At the DFT-PBE level, LaCuZnP2 in P3m1 shows a crystal density of 5.61 g/cc, a ΔE vs. competing phases of -34 meV atom⁻¹ and a cohesive energy Ec of 3.97 eV/atom.
At the DFT-r2SCAN level, AgBiSbAs5P8 in Pnma shows a formation energy per atom of 0.00 eV/atom.
According to PBEsol, quasi-harmonic to first order, Ba4Sb3 in I-43d has an αL (directional mean, 300 K, PBEsol) of 17.4 10⁻⁶/K, a mean linear CTE (300–1000 K, PBEsol) of 17.7 10⁻⁶/K, a thermodynamic Gruneisen parameter γth from PBEsol at T = 300 K of 1.46 and a (∂P/∂T)_V at 300 K from PBEsol of 1.55 MPa/K.
At the r2SCAN+U level, Li3CrO3F in P2/m shows a magnetic moment per atom of 0.00 μ_B/atom.
At the DFT-PBE level, Na2LiHSe2 in R3m shows a crystal density of 2.82 g/cc, a ΔE vs. competing phases of 58 meV atom⁻¹ and a cohesive energy Ec of 2.70 eV/atom.
At the DFT-r2SCAN level, ThPS in Imma shows a formation energy per atom of -1.76 eV/atom.
At the DFT-r2SCAN level, AgO in Cccm shows an energy width ΔE of the transparent range above the lowest plasmon resonance of 0.00 eV, a spectral bandwidth of optical hyperbolicity of 0.00 eV, a metric chroma (C*) of 7, a CIE 1976 lightness (L*) of 63, an a* (redness/greenness) of -1 and a b* of -7.
At the isotropic Eliashberg theory in PBEsol level, YbPdH3 in Pm-3m shows a superconducting Tc within the isotropic approximation to Eliashberg theory of 0.0 K.
At the DFT-r2SCAN level, Cs2PoO3 in P63 shows a crystal density of 5.34 g/cc, a ΔE vs. competing phases of 19 meV atom⁻¹ and a cohesive energy Ec of 3.41 eV/atom.
At the r2SCAN+D4 level, MoBTe3 in P-3m1 shows a magnetic moment per atom of 0.00 μ_B/atom.
According to DFT-r2SCAN, Zr2Se3S in R-3m has a volume of 26.0 Å^3/atom.
According to DFT-r2SCAN, La2ZnGeN4 in P21/m has a magnetic moment per atom of 0.00 μ_B/atom.
According to DFT-r2SCAN, Ni3Si5P in P3m1 has a calculated band gap of 0.00 eV.
According to DFT-PBEsol, Ti2CN in R-3m has an ω_log of 44.8 meV, a λL (clean limit) of 38 nm, a superconducting coherence length in the clean limit of 495 nm, a relative spread of the superconducting gap Δk across the Fermi surface of 56 % and a λ × mean-squared phonon energy of 1196 meV².
At the DFT-HSE06 level, AgScS2 in P-3m1 shows a calculated band gap of 1.86 eV.
At the DD-r2SCANH with spin-orbit coupling level, GaHfF7 in Cmme shows a calculated band gap of 11.76 eV.
According to DFT-PBEsol, ordered Na0.5Li0.5MgF3 in R3 has a volume of 10.9 Å^3/atom.
At the DFT-r2SCAN level, LaRh2Ga2 in P4/nmm shows a crystal density of 8.54 g/cc, a ΔE vs. competing phases of 12 meV atom⁻¹, a cohesive energy Ec of 4.99 eV/atom and a D(EF) of 0.46 per eV per atom.
According to r2SCAN, for the best-conducting or the mean polarisation, ThOs2SiC in Cmcm has a lowest plasmon energy (best-conducting or mean polarization) of 17.64 eV.
At the r2SCAN+D4 level, lanthanum oxide iodide in R-3m shows a formation energy per atom of -2.97 eV/atom.
At the DFT-r2SCAN level, SrAlSiH in P3m1 (remark: without LO-TO splitting) shows a maximum zone-center phonon frequency (no LO-TO splitting) of 1287 cm^-1.
When TiO2 (rutile, P42/mnm) is measured, the electronic permittivity is 7.33 (low temperature). At the DFT-r2SCAN level, titanium(IV) oxide in P21/c shows an ε∞ of 6.79, a wavenumber of the softest optical phonon of 50 cm^-1, a highest phonon frequency at Γ with the non-analytical term correction of 838 cm^-1, a maximum refractive index n over all polarization directions of 2.67 and a largest principal value of Z*(Ti) of 7.17 e.
According to DFT-r2SCAN, V3MoH4 in C2/m has a magnetic moment per atom of 0.00 μ_B/atom.
According to r2SCAN, for one domain at 0 K, Na3(SeO3)F in R3m has a magnitude of the longitudinal piezoelectric coefficient d33 along c of 6.0 pC/N.
According to DFT-HSE06, SrAlTcO6 in P312 has a calculated band gap of 2.46 eV.
According to DFT-r2SCAN, ZnTiWO6 in R3 has a crystal density of 6.33 g/cc, a ΔE vs. competing phases of 86 meV atom⁻¹ and a cohesive energy Ec of 5.91 eV/atom.
As measured, AlO(OH) (diaspore, Pnma) has a density of 3.378 g/cm³ (298 K, X-ray density). According to DFT-r2SCAN, AlO(OH) in R3m has a crystal density of 3.16 g/cc, a ΔE vs. competing phases of 22 meV atom⁻¹ and a cohesive energy Ec of 5.38 eV/atom.
According to DFT-r2SCAN, Pd4Pt5In2Sn in P4/mmm has an average interband ε2 from 800 to 2500 nm of 33.3, a spectrally averaged (700–1350 nm) volume-normalised absorption of a small nanosphere in water of 3.4 μm² per μm³ and a spectrally averaged (400–700 nm) volume-normalised absorption of a small nanosphere in water of 12.6 μm² per μm³.
According to DFT-r2SCAN, SrB2O3F2 in P321 has a formation energy per atom of -3.16 eV/atom.
At the r2SCAN+rVV10 level, CeCl2F6 in I-42m shows a formation energy per atom of -2.34 eV/atom.
At the a learned potential, harmonic, on a structure that the potential relaxed and DFT didn't level, KTa3O5F6 in P-6 shows a lowest zone-center optical phonon frequency (MLIP, imaginary shown as negative) of -19 cm^-1, a MLIP highest zone-center phonon frequency without the non-analytical correction of 952 cm^-1, a lowest vibrational wavenumber among modes that double the unit cell (machine-learned force field, negative when imaginary) of -36 cm^-1, an imaginary soft-mode frequency from an ML potential (most negative value, 0 if none) of -36 cm^-1 and a maximum phonon frequency (machine-learning potential) of 979 cm^-1.
At the DFT-r2SCAN level, ScPS4 in P-1 shows an ε∞ of 5.50.